DFT results

| formula | system | functional | remark | Al(film)–Ru(electrode) contacts per unit interface area [per nm²] | d$_{min}$(Al_film–Ru_electrode) [Å] | average contact length d$_{avg}$ from aluminum in the film to ruthenium in the electrode [Å] |
|---|---|---|---|---|---|---|
| short-circuited Mo(110)/wurtzite Al$_{0.67}$Sc$_{0.33}$N(0001)/Mo(110) capacitor | 8 cation planes thick, ordered alloy with zigzag chains of the rarer cation, bcc Mo strained to fit the film, abrupt single-domain model, with Ru in place of the metal of the electrode's first plane at its top interface, polarized away from the top interface, at the interface that the polarization points away from | r2SCAN+rVV10 | not checked against measurements; an electrode reconstructed | 14.5 | 2.71 | 2.93 |